When orthorhombic antipolar ZrO2 (space group No. 61, Pbca) containing germanium on 6.25% and tin on 6.25% of its cation sites (stress-free, Zr28Ge2Sn2O64 SQS supercell, one configuration) is calculated with r2SCAN+rVV10 (remark: not checked against measurements), the relative energy (polar Pca2_1 phase = 0) is 22.3 meV per formula unit.

We ran DFT-LDA on P21/c Hf0.5Zr0.5O2 with 3.12% of the cations replaced by Ge and 3.12% by Ti (stress-free, Hf15Zr15GeTiO64 SQS supercell, one configuration) (remark: not checked against measurements) and found that its relative energy (polar Pca2_1 phase = 0) is -44.7 meV per formula unit.

When tetragonal (P42/nmc) Hf0.5Zr0.5O2 with La on 6.25% of the cation sites and Cl on 3.12% of the anion sites (stress-free, one quasi-random Hf15Zr15La2O62Cl2 cell) is calculated with HSE06 on r2SCAN+rVV10 geometries (remark: the same calculation in r2SCAN+rVV10 missed its lab check; the tetragonal cell is distorted, and is tetragonal only on average), the relative energy (polar Pca2_1 phase = 0) is 19.5 meV per formula unit.

We ran DFT (PBEsol) on antipolar orthorhombic (Pbca) ZrO2 with Al on 12.5% of the cation sites and compensating vacancies on 3.12% of the O sites, with the dopants filling adjacent cation planes in turn, normal to the polar phase's c axis (stress-free, Zr28Al4O62 cell) (remark: not checked against measurements; the polar phase is strongly distorted) and found that its relative energy (polar Pca2_1 phase = 0) is 20.8 meV per formula unit.

We ran r2SCAN+rVV10 on La,Cl-codoped t-ZrO2 (P42/nmc) with 3.12% La on the cation sublattice and 1.56% Cl on the anion sublattice (stress-free, Zr31LaO63Cl SQS supercell, one configuration) (remark: this method missed its lab check) and found that its relative energy (polar Pca2_1 phase = 0) is 40.2 meV per formula unit.

When tetragonal (P42/nmc) Hf0.25Zr0.75O2 with Sr on 3.12% of the cation sites and compensating vacancies on 1.56% of the O sites (stress-free, one quasi-random Zr24Hf7SrO63 cell) is calculated with r2SCAN+rVV10 (remark: this method missed its lab check), the relative energy (polar Pca2_1 phase = 0) is 24.3 meV per formula unit.

We ran r2SCAN meta-GGA on non-polar orthorhombic (Pbcn) HfO2 with Ba on 3.12% of the cation sites and Nb on 6.25% of the cation sites (stress-free, one quasi-random Hf29Nb2BaO64 cell) (remark: not checked against measurements) and found that its relative energy (polar Pca2_1 phase = 0) is 2.6 meV per formula unit.

We ran r2SCAN+rVV10 on the P42/nmc tetragonal polymorph of HfO2 with 1.56% of the anion sites substituted by N and 1.56% by H (relaxed lattice, Hf32O62NH simulation cell) (remark: this method missed its lab check) and found that its relative energy (polar Pca2_1 phase = 0) is 78.2 meV per formula unit.

We ran r2SCAN+rVV10 on antipolar orthorhombic (Pbca) HfO2 with Al on 6.25% of the cation sites and Mo on 3.12% of the cation sites (stress-free, one quasi-random Hf29Al2MoO64 cell) (remark: not checked against measurements) and found that its relative energy (polar Pca2_1 phase = 0) is -3.2 meV per formula unit.

When orthorhombic antipolar ZrO2 (space group No. 61, Pbca) containing magnesium on 6.25% and molybdenum on 6.25% of its cation sites (stress-free, Zr28Mg2Mo2O64 SQS supercell, one configuration) is calculated with r2SCAN meta-GGA (remark: not checked against measurements), the relative energy (polar Pca2_1 phase = 0) is -0.1 meV per formula unit.

When antipolar orthorhombic (Pbca) Hf0.5Zr0.5O2 with S on 6.25% of the anion sites (stress-free, Hf16Zr16O60S4 SQS supercell, one configuration) is calculated with DFT-LDA (remark: not checked against measurements), the relative energy (polar Pca2_1 phase = 0) is -14.7 meV per formula unit.

We ran DFT-LDA on antipolar orthorhombic (Pbca) Hf0.5Zr0.5O2 with Ge on 3.12% of the cation sites and Ce on 3.12% of the cation sites (stress-free, one quasi-random Hf15Zr15GeCeO64 cell) (remark: not checked against measurements) and found that its relative energy (polar Pca2_1 phase = 0) is -1.4 meV per formula unit.